r2SCAN+SOC run on BaIr8P4 in P-1, no. 2, P-site Te, 1 in 8 finished: density of states within about 0.4 eV of the Fermi level = 0.417 states/eV per atom
TM run on MgHgS2 in Pna21, (010) surface, 12.2 Å film (remark: doubtful: it includes the strain energy of another functional's geometry) finished: surface energy = 0.42 J/m2
DFT-PBEsol run on Ta2NbIr in P42/mmc, neutral Ir vacancy, 32-atom cell, from the pure elements finished: formation energy = 5.68 eV
DFT-r2SCAN run on MgCrF6 in P312, no. 149 finished: lattice constant a = 4.782 Å, lattice constant c = 4.503 Å